DFT results

DFT (r2SCAN) run on Y5S4 (space group R-3m) finished: resistivity times mean free path along worst axis = 28.0 ×10⁻¹⁶ Ω m², spin polarisation of current = -16 %
DFT (r2SCAN) run on Hf3Cu2Ga4 (space group Cm) finished: plasma frequency = 3.12 eV, rms Fermi velocity = 3.78 ×10⁵ m/s, resistivity times mean free path = 20.0 ×10⁻¹⁶ Ω m², lowest plasma frequency = 2.84 eV, highest plasma frequency = 3.60 eV, resistivity times mean free path along best axis = 15.3 ×10⁻¹⁶ Ω m²